With DFT-r2SCAN, we obtain for Rh at the Ru position in tetragonal RuSn2 in I4/mcm (1/8 substitution) a substitutional energy of -0.88 eV.
Calculations on Zn at the Cu position in monoclinic Pd6CuAs in C2/m (1/4 substitution) with DFT-HSE06 yield a substitutional energy of -0.85 eV.
Calculations on Hf at the Sc position in tetragonal Cs2ScCl5 in P4/mmm (1/4 substitution) with MACE-MPA-0 (machine-learned potential) yield a substitutional energy of 1.71 eV.
Calculations on Mg substituting for Zn (site 1 of 3) in Cd5Zn3Se6Te2 in R3m (1 in 9) with vdW-DF3-opt2 yield a substitutional energy of -1.32 eV.
Calculations on Pd at the Ni position (site 1 of 4) in tetragonal Ni9In2Sn in P4/mmm (1/36 substitution) with SOGGA (remark: doubtful: it includes the strain energy of another functional's geometry) yield a substitutional energy of -0.24 eV.
Calculations on Zn at the Ga position (site 5 of 6) in triclinic Ga6AlSb7 in P1 (1/12 substitution) with DFT-r2SCAN (remark: doubtful: it includes the strain energy of another functional's geometry) yield a substitutional energy of 0.39 eV.
Calculations on P at the S position in rhombohedral ordered Cd0.8Hg0.2S0.2Te0.8 in R3m (1/4 substitution) with DFT-r2SCAN yield a substitutional energy of 1.99 eV.
With r²SCAN+SOC, we obtain for Ga at the Si position (site 1 of 7) in orthorhombic SnSi13 in Imm2 (1/26 substitution) (remark: doubtful: it includes the strain energy of another functional's geometry) a substitutional energy of 0.59 eV.